Task: estimate the PBEsol result for Mg2HgZn2Te5(100) surface in No. 44 (4.4 Å film).
Answer: electron affinity 3.27 eV

Task: estimate the TASK result for a thin film exposing the (001) face of In2HfO5 (about 11 Å thick (on the ordered crystal's own axes), with V for the outermost In).
Answer: electron affinity 3.30 eV

Task: estimate the HSE06 result for the (010) surface of RbNa5As2 in Immm (8.9 Å film).
Answer: electron affinity 2.18 eV

Q: What does r2SCAN+rVV10 give for a sheet of SnGeBi4Te8 in P2/m (1 layer)?
A: The electron affinity is 4.21 eV.

Q: What does SCAN+rVV10 give for the (100) surface of SiGe in Pmma (7.8 Å film, hydrogen-capped)?
A: The electron affinity is 3.39 eV.

Task: estimate the r2SCAN+rVV10 result for an ultrathin sheet of CrPS4 in No. 12 (2 layers).
Answer: electron affinity 4.76 eV

Q: What does r2SCAN+rVV10 give for the Rh_Pt defect (site 3 of 3) in a sheet of VPt3S2Se6 (16.7% Rh)?
A: The electron affinity is 5.38 eV.

Task: estimate the LDA result for CdZn2Se3(010) surface in No. 9 (18.4 Å film).
Answer: electron affinity 4.72 eV

Task: estimate the HSE06 result for the (100) surface of CdHg2STe2 in Imm2 (8.9 Å film).
Answer: electron affinity 4.37 eV

Q: What does HSE06 give for BaAgBiS3(100) surface in No. 11 (8.2 Å film)?
A: The electron affinity is 4.48 eV.

Task: estimate the HISS+SOC result for the (001) surface of BaSiF6 in Fm-3m (12.8 Å film).
Answer: electron affinity 1.31 eV

Task: estimate the WC result for a neutral Sn vacancy (6-fold site) in a sheet of Sn2S3 (30-atom cell) (remark: doubtful).
Answer: electron affinity 4.50 eV

Task: estimate the LDA result for ZnVO3(010) surface in No. 63 (20.3 Å film).
Answer: electron affinity 4.94 eV

Q: What does HSE06 give for MnOF2(010) surface in No. 14 (12.3 Å film)?
A: The electron affinity is 5.96 eV.

Task: estimate the r²SCAN result for a thin film exposing the (100) face of TlHBr2 (about 7 Å thick (on the ordered crystal's own axes)).
Answer: electron affinity 3.10 eV

Q: What does r²SCAN give for InGa3PAs3(11-20) surface in No. 160 (6.1 Å film)?
A: The electron affinity is 4.70 eV.

Task: estimate the PBEsol result for the (100) surface of FrGaSSe in P-1 (5.5 Å film).
Answer: electron affinity 2.27 eV

Q: What does r²SCAN give for RbHS(010) surface in No. 11 (20.2 Å film)?
A: The electron affinity is 1.30 eV.

Task: estimate the PBEsol result for Fr2NaInF6(110) surface in No. 225 (6.4 Å film).
Answer: electron affinity 2.49 eV

Task: estimate the mTASK result for an ultrathin sheet of Hf2ZrS3Se3 in No. 157 (1 layer) (remark: doubtful).
Answer: electron affinity 4.55 eV

Q: What does PBEsol give for Be2HgZnTe4(11-20) surface in No. 156 (4.2 Å film)?
A: The electron affinity is 3.22 eV.

Task: estimate the MS0 result for the (001) surface of TlO4Br in Pnma (11.4 Å film).
Answer: electron affinity 3.94 eV

Task: estimate the HSE06 result for the Ga_Cu defect in a sheet of Cu2CrSe4 (1 in 8).
Answer: electron affinity 5.05 eV

Task: estimate the HSE06 result for LiSbO3(11-20) surface in No. 167 (5.2 Å film).
Answer: electron affinity 5.02 eV

Task: estimate the r²SCAN result for the (101) surface of Y2Ti2O5S2 in I4/mmm (3.7 Å film).
Answer: electron affinity 4.27 eV

Q: What does LDA give for a sheet of HfZrSSe3 in Cm (3 layers)?
A: The electron affinity is 5.45 eV.

Task: estimate the r2SCAN+rVV10 result for the (10-10) surface of BaMnP2Se8 in P-3 (15.8 Å film).
Answer: electron affinity 5.77 eV

Task: estimate the PBEsol result for a thin film exposing the (111) face of Fr2PtI6 (about 13 Å thick (on the ordered crystal's own axes)).
Answer: electron affinity 4.66 eV

Q: What does PBEsol give for the (001) surface of cubic CaZrF6 in Fm-3m (4.3 Å film)?
A: The electron affinity is 2.71 eV.

Task: estimate the r²SCAN result for the neutral V_F defect (site 3 of 3) in a sheet of MgSb2F8 (33-atom cell) (remark: doubtful).
Answer: electron affinity 3.61 eV

Task: estimate the HSE06+D3(BJ) result for an ultrathin sheet of AlPSe3 in No. 146 (1 layer) (remark: doubtful).
Answer: electron affinity 3.54 eV

Q: What does LDA give for an ultrathin sheet of SnTeS4 in No. 10 (1 layer)?
A: The electron affinity is 5.37 eV.